Simulation summary

[DFT-r2SCAN] amorphous ternary oxide containing indium and zinc in a mole ratio of 1 to 2, O atom (bonded to 1 In and 3 Zn; 2.91 Å from the defect) at an O vacancy holding one H (charge +1; as H on metal; the missing O was bonded to 4 Zn; nearest metals Zn at 1.8 Å, Zn at 1.8 Å, Zn at 2.0 Å, Zn at 2.4 Å and Zn at 3.1 Å) (remark: such values missed their lab check; a learned potential made the glass): nuclear quadrupole coupling constant C_Q of ¹⁷O = -2.64 MHz, electric field gradient asymmetry parameter = 0.58
[RPBE//rev-vdW-DF2] adlayer of atomic Cu on Al/Cu-terminated θ-CuAl2(101), surface cell area 1.41 nm² (remark: not checked against measurements; the surface itself rearranges; may be far too high, as forms that rebuild the surface were set aside): average formation energy per adsorbate at a coverage of 8.5 nm⁻², relative to bulk Cu = -0.10 eV